First-principles data

1. TiNbC (#160): MACE-MPA-0 (machine-learned potential) formation energy -0.58 eV/atom